First-principles data

## cadmium telluride [P6422, #181]
r²SCAN+rVV10 results
G-modulus: 18 GPa
E-modulus: 49 GPa
measured: CdTe (F-43m): shear modulus = 14.2 GPa; CdTe (zincblende, F-43m): Young's modulus = 37 GPa

## Te4Se5 [C2]
HSE06 hybrid DFT results
calculated E_g^dir: 1.15 eV

## Ca2VO4 [I4/mmm, #139]
r²SCAN+U results
total magnetic moment per atom: 0.00 μ_B/atom

## RbMnP [P4/nmm, #129]
r²SCAN+rVV10 results
E_form: -0.66 eV atom⁻¹

## CdGaAlS4 [I-4, #82]
a learned potential, harmonic, on a structure that the potential relaxed and DFT didn't results
MLIP-predicted lowest ω_opt(Γ) (< 0 if imaginary): 87 cm⁻¹
ω_max(Γ) (MLIP, no LO-TO splitting): 460 cm⁻¹
lowest cell-doubling zone-boundary phonon frequency (MLIP, imaginary modes shown as negative): 47 cm⁻¹
largest imaginary phonon frequency from a machine-learning potential (given as negative, 0 if none): 0 cm⁻¹
upper limit of the phonon spectrum predicted by an ML potential: 498 cm⁻¹
first moment of the normalised phonon DOS from a machine-learned potential: 243 cm⁻¹

## Lu5In3 [P63/mcm]
r2SCAN meta-GGA results
average volume per atom: 26.8 Å³/atom

## Zr5MnIn3 [P63/mcm, #193]
r2SCAN meta-GGA results
largest site-resolved magnetic moment: 4.35 μB
saturation magnetic polarisation J_s: 0.00 T
Fermi-level spin polarization magnitude: 0.0 %
lowest energy among non-FM spin configurations, referenced to FM: -106 meV per magnetic atom

## Cr2WO6 [P-31c, #163]
DFT (PBE) results
total magnetic moment per atom: 0.00 μ_B/atom